Simulation summary

According to r²SCAN, monoclinic RbCuTiSeS2 (P2_1/m, #11) has an effective mass of electrons of 1.50 m₀.
At the r2SCAN+U level, monoclinic CoGaTeO6 (C2/c, #15) shows an effective mass of electrons of 8.00 m₀.
According to r²SCAN, monoclinic Am(BF4)2 (C2/m, #12) has an effective mass of electrons of 0.72 m₀.
According to r2SCAN+rVV10, monoclinic Rb2BaUTe4 (P2/m, #10) has an effective mass of electrons of 5.60 m₀.
According to r²SCAN, trigonal SrZr(PO4)2 (P-3m1, #164) has an effective mass of electrons of 0.92 m₀.
At the r2SCAN+rVV10 level, Rb2PdBr4 (P4/mmm) shows an effective mass of electrons of 0.90 m₀.
According to r2SCAN+rVV10, tetragonal ZnGaAlTe4 (I-4, #82) has an effective mass of electrons of 0.34 m₀.
At the r²SCAN level, monoclinic K2PbHgO4 (P2/m, #10) shows an effective mass of electrons of 0.37 m₀.